| crystal | system | functional | remark | initial-state O 1s core-level binding energy shift relative to the O average in the defect-free film [eV] | O 1s binding energy shift without final-state effects, relative to the same atom in the absence of the defect [eV] |
|---|---|---|---|---|---|
| a-InGaZnO (In:Ga:Zn = 5:1:6) | O atom (of a hydroxyl; neighbours Zn at 1.99 Å (which has 5 O), Zn at 2.05 Å (4 O); H at 0.969 Å; 0.97 Å from the defect) at interstitial H (charge -1; as a hydroxyl; nearest metals Zn at 2.3 Å, Zn at 2.4 Å, Zn at 2.5 Å, In at 2.5 Å and Zn at 2.8 Å) | r²SCAN | not checked against measurements; a learned potential made the glass; it may ionize in a larger cell; metals trap two of the electrons, and in HSE06 such forms are almost never as stable as charge +1; without the cell's charged background, about 0.2 eV higher per unit of positive charge; with the core hole its sign may differ | -0.05 | -0.10 |
| amorphous In-Ga-Zn oxide (In:Ga:Zn = 1:2:1) | O atom (bonded to 2 In and 2 Zn; 2.67 Å from the defect) at interstitial H (charge -1; as a hydroxyl; nearest metals Ga at 2.5 Å, Ga at 2.5 Å, Ga at 2.8 Å, In at 2.8 Å and In at 3.0 Å) | r²SCAN | not checked against measurements; a learned potential made the glass; it may ionize in a larger cell; metals trap two of the electrons, and in HSE06 such forms are almost never as stable as charge +1; includes a lasting rearrangement of the glass; without the cell's charged background, about 0.2 eV higher per unit of positive charge; with the core hole its sign may differ | 0.22 | -0.60 |
| amorphous oxide of Ga and Zn in the atomic ratio 1:1 | O atom (bonded to 2 Ga and 1 Zn; 2.99 Å from the defect) at an O vacancy holding two H (charge +2; as one H on metal and a hydroxyl; the missing O was bonded to 2 Ga and 1 Zn; nearest metals Ga at 1.7 Å, Ga at 1.9 Å, Zn at 2.3 Å, Zn at 2.7 Å and Ga at 3.4 Å) | r²SCAN | not checked against measurements; a learned potential made the glass; without the cell's charged background, about 0.2 eV higher per unit of positive charge; with the core hole its sign may differ | -0.01 | 0.15 |
| a-InGaZnO (In:Ga:Zn = 3:2:1) | O atom (bonded to 3 In and 1 Ga; 3.86 Å from the defect) at interstitial H (charge +1; as a hydroxyl; nearest metals Ga at 2.5 Å, In at 2.7 Å, Zn at 2.8 Å, Ga at 3.1 Å and In at 3.1 Å) | r²SCAN | not checked against measurements; a learned potential made the glass; includes a lasting rearrangement of the glass; without the cell's charged background, about 0.2 eV higher per unit of positive charge; with the core hole its sign may differ | -0.09 | 0.03 |
| a-InGaZnO (In:Ga:Zn = 2:3:1) | O atom (bonded to 1 In and 2 Ga; to 2 In and 2 Ga without the defect; 2.67 Å from the defect) at interstitial H (charge +1; as a hydroxyl; nearest metals Ga at 2.5 Å, In at 2.6 Å, Zn at 2.7 Å, In at 2.8 Å and Ga at 2.8 Å) | r²SCAN | not checked against measurements; a learned potential made the glass; without the cell's charged background, about 0.2 eV higher per unit of positive charge; with the core hole its sign may differ | 0.24 | -0.35 |
| amorphous In-Zn oxide (In:Zn = 1:2) | O atom (bonded to 1 In and 4 Zn; to 1 In and 3 Zn without the defect; 2.97 Å from the defect) at interstitial H (charge -1; as a hydroxyl; nearest metals Zn at 2.4 Å, In at 2.5 Å, Zn at 2.6 Å, In at 2.7 Å and Zn at 2.7 Å) | r²SCAN | not checked against measurements; a learned potential made the glass; it may ionize in a larger cell; metals trap two of the electrons, and in HSE06 such forms are almost never as stable as charge +1; without the cell's charged background, about 0.2 eV higher per unit of positive charge; with the core hole its sign may differ | 0.08 | 0.01 |
| amorphous oxide of In and Ga in the atomic ratio 1:5 | O atom (bonded to 4 Ga; to 3 Ga without the defect; 3.78 Å from the defect) at an O vacancy (charge +2; the missing O was bonded to 3 Ga; nearest metals Ga at 2.0 Å, Ga at 2.0 Å, Ga at 2.3 Å, Ga at 2.8 Å and Ga at 3.0 Å) | r²SCAN | not checked against measurements; a learned potential made the glass; without the cell's charged background, about 0.2 eV higher per unit of positive charge; with the core hole its sign may differ | -0.40 | 0.35 |
| amorphous oxide of Ga and Zn in the atomic ratio 1:5 | O atom (bonded to 4 Zn; 3.72 Å from the defect) at interstitial H (charge +1; as a hydroxyl; nearest metals Zn at 2.4 Å, Zn at 2.5 Å, Zn at 2.5 Å, Zn at 2.6 Å and Zn at 2.6 Å) | r²SCAN | not checked against measurements; a learned potential made the glass; without the cell's charged background, about 0.2 eV higher per unit of positive charge; with the core hole its sign may differ | -0.01 | -0.05 |